With DFT (PBEsol), we obtain for tetragonal intermetallic Ta₅Nb₃ (No. 123) (biaxially strained by +1.5% in the (001) plane) a density of states within about 0.2 eV of the Fermi energy of 1.464 states/eV per atom and a mean biaxial stress (tension positive) of 4.060 GPa.

Calculations on Hf4MgN2Te (P-6m2) with LAK (remark: doubtful: it includes the strain energy of another functional's geometry) yield an E_form of -0.87 eV atom⁻¹.

With WC, we obtain for ZrHf3N4 (Cmmm) a density of states within about 0.2 eV of the Fermi energy of 0.297 states/eV per atom.

Calculations on orthorhombic Co₂PtSiGe (No. 38) (4 GPa) with PBEsol+DMFT yield a largest screened d-shell local moment in the paramagnetic phase of 0.398 μ_B, a maximum instantaneous local moment of a d shell of 1.439 μ_B and a mass enhancement factor of 1.680.

Calculations on Zr₂InN MAX phase (biaxially strained by +1.6% in the (0001) plane) with HISS (remark: doubtful) yield an E_strain of 8.095 meV/atom.

With DFT (PBEsol), we obtain for hexagonal intermetallic HfNi₇ (No. 187) (remark: without LO-TO splitting) a highest phonon wavenumber at q = 0 (without LO–TO splitting) of 280 cm-1.

With r2SCAN meta-GGA, we obtain for Sc2InN (R-3m) (+2% uniaxial strain along [0001]) a mean ε_trans of -0.321 %.

With DFT (PBEsol), we obtain for tetragonal palladium nickel silicide PdNi₂Si₂ (No. 139) (4 GPa) a calculated band-gap energy of 0.00 eV.

Calculations on Rb3TaTe4 (I-43m) (+3.6% biaxial strain in the (001) plane) with SevenNet-0 (machine-learned potential) yield a V/N of 44.5 Å³/atom.

With r2SCAN meta-GGA, we obtain for monoclinic intermetallic NiCu₅ (No. 10) (remark: doubtful: it includes the strain energy of another functional's geometry) an E_form of 0.01 eV atom⁻¹.

Calculations on monoclinic intermetallic Mn₂Fe₅Co₃ (No. 10) with DFT (PBEsol) (remark: doubtful) yield a density of states within about 0.2 eV of the Fermi energy of 1.375 states/eV per atom, a spin polarization near EF of 10.60 % and a highest spin moment of any atom of 1.875 μ_B.

Calculations on BaSrO2 (P4/mmm) with HSE06 hybrid DFT yield a calculated band-gap energy of 3.57 eV.

Calculations on vacancy-ordered double perovskite Rb₂PtCl₆ (biaxially strained by +1% in the (001) plane) with DFT-LDA (remark: doubtful) yield a hole eff. mass (directional harmonic avg.) of 2.646 m₀.

With DFT-LDA, we obtain for tetragonal strontium calcium ruthenium oxide Sr₂CaRuO₆ (No. 87) (biaxially strained by -1.6% in the (001) plane) a net magnetic moment μ of 0.17 μB per atom.

With r2SCAN meta-GGA, we obtain for SrCo2Ga5 (Immm) a calculated band-gap energy of 0.00 eV.

Calculations on orthorhombic Al₂STe₂ (No. 44) with HSEsol yield a calculated Eg (direct) of 3.348 eV and a hole eff. mass (directional harmonic avg.) of 0.564 m₀.

Calculations on monoclinic C₁₀H₁₀Cl₄N₂Pt (No. 12) (1.5 GPa) with r²SCAN+D3(BJ) yield a lowest optical-branch frequency at the BZ center (negative for an imaginary mode) of 57.69 cm-1.

With r2SCAN meta-GGA, we obtain for BiNbO4 (Cmc21) (-2% uniaxial strain along [010]) a largest Nb–ligand distance in the first coordination shell of 2.175 Å and a mean ε_trans of 0.252 %.

With MS-B86bl, we obtain for tetragonal SrCuO₂ an E_form of -1.62 eV atom⁻¹.

With HSE06 hybrid DFT, we obtain for chalcopyrite-type ZnSnSb₂ (biaxially strained by -1% in the (110) plane) a unit-cell edge length a of 6.312 Å, a length of lattice vector c of 12.56 Å, a mass per unit volume of 5.677 g/cm³, a mean nearest-neighbour distance of 2.684 Å, a shortest center-to-vertex distance in the Sn coordination polyhedron of 2.808 Å and a largest Sn–ligand distance in the first coordination shell of 2.818 Å. As measured, unstrained ZnSnSb2 (chalcopyrite, I-42d) has a = 6.273, c = 12.546 Å (298 K) and a density of 5.752 g/cm³ (X-ray).

With revTPSS, we obtain for cubic barium strontium scandium oxide Ba₂SrScO₆ (No. 225) a density of states within about 0.2 eV of the Fermi energy of 1.599 states/eV per atom.

Calculations on Zn6S4SeTe (P3m1) with HSE06 hybrid DFT yield a calculated band-gap energy of 1.24 eV.

Calculations on monoclinic intermetallic Fe₂Pt₂CuNi₂ (No. 12) with r2SCAN meta-GGA yield a density of states within about 0.2 eV of the Fermi energy of 0.741 states/eV per atom, a spin polarization near EF of -61.51 % and a highest spin moment of any atom of 3.108 μ_B.

With DFT (PBEsol), we obtain for orthorhombic intermetallic MnFe₂ (No. 63) a V/N of 10.0 Å³/atom.